DFT results

Compound, Symmetry, Theory, Result
Sc3GaC, Pm-3m, r2SCAN, "proportion of the positive part of the thermal expansion coefficient α at room temperature cancelled by phonons with Grüneisen parameter γ < 0, from the r2SCAN functional 1 %; mean linear thermal expansion coefficient at room temperature within the full quasi-harmonic approximation (r2SCAN) 8.0 10⁻⁶/K"
hexagonal FeInO3, P63/mmc, r2SCAN, "proportion of the positive part of the thermal expansion coefficient α at room temperature cancelled by phonons with Grüneisen parameter γ < 0, from the r2SCAN functional 3 %; mean linear thermal expansion coefficient at room temperature within the full quasi-harmonic approximation (r2SCAN) 6.0 10⁻⁶/K"
Ti3Nb3Sn2, R32, r2SCAN, "proportion of the positive part of the thermal expansion coefficient α at room temperature cancelled by phonons with Grüneisen parameter γ < 0, from the r2SCAN functional 0.00 %; mean linear thermal expansion coefficient at room temperature within the full quasi-harmonic approximation (r2SCAN) 8.4 10⁻⁶/K; Young's modulus × (r2SCAN average linear CTE at room temperature)² 6.54 J/(m³ K²)"
Hf3Ni2Si3, Cmcm, r2SCAN, "proportion of the positive part of the thermal expansion coefficient α at room temperature cancelled by phonons with Grüneisen parameter γ < 0, from the r2SCAN functional 0.00 %; mean linear thermal expansion coefficient at room temperature within the full quasi-harmonic approximation (r2SCAN) 8.2 10⁻⁶/K; r2SCAN mismatch in average coefficient of linear thermal expansion at room temperature against a target of 21 × 10⁻⁶/K 13.0 10⁻⁶/K"